Calculated properties

When a (001) slab of TaW5Mo6 [Immm] (6.7 Å film) is calculated with r2SCAN, the surface formation energy is 3.39 J m-2.
When a two-dimensional structure of Sn2ZrF8 [C2/m] (2 layers) is calculated with SCAN+rVV10, the computed energy gap is 4.60 eV.
We ran HSE06 on an iron substitutional on nickel in nickel monosilicide [Pmmn] (1 in 16) and found that its substitution energy E_sub is 1.24 eV.
When a (10-10) slab of PtAs [P6_3/mmc] (6.7 Å film) is calculated with HISS, the density of electronic states g(E) within roughly 0.2 eV on either side of the Fermi level is 0.529 states/eV per atom.
When a molybdenum substitutional on vanadium in alpha-copper(II) orthovanadate (1 in 4) is calculated with r²SCAN+rVV10, the total spin moment ms of the cell is 5 μB and the max. atomic spin moment ms is 0.638 μB.
When SiSn [Pnnm] is calculated with mBEEF (remark: doubtful: it includes the strain energy of another functional's geometry), the formation enthalpy is 0.14 eV/atom.
When a (11-20) slab of In4GaAs5 [R3m] (8.5 Å film) is calculated with PET-OMAD-S (machine-learned potential), the surface formation energy is 0.51 J m-2.
When a (001) slab of CoAl12 [Im-3] (11.1 Å film) is calculated with HSE06 (remark: doubtful: it includes the strain energy of another functional's geometry), the surface formation energy is 1.04 J m-2.